DFT results

r2SCAN+rVV10 run on cubic Mo3Ga(100) on a SiO2(001) (I-42d) substrate finished: shortest nearest-neighbour distance across the interface = 2.14 Å, interface dipole potential = -2.39 eV
r2SCAN+rVV10 run on tetragonal Cu2ZnGeS4(110) on a tetragonal HgCdTe2(112) [zincblende (110)] substrate finished: W_sep = 0.37 J/m², shortest nearest-neighbour distance across the interface = 2.52 Å, interface dipole potential = 0.69 eV
r²SCAN run on Al2O3 with a crystalline Ti3MoC4 overlayer, with 4.5 O/nm² at the interface (remark: a learned potential made the glass; this method failed its lab check) finished: gate electrode EWF = 4.015 eV
HSE06 + SOC run on Si1−xGex (x = 0.53125)/Si1−xSnx (x = 0.125) heterostructure on a (001) Si0.75Ge0.25 substrate finished: conduction band lineup (Si0.875Sn0.125 measured from Si0.46875Ge0.53125) = -0.219 eV, valence band lineup (Si0.46875Ge0.53125 measured from Si0.875Sn0.125) = 0.061 eV, computed band gap of Si0.46875Ge0.53125 = 0.879 eV, computed band gap of Si0.875Sn0.125 = 0.721 eV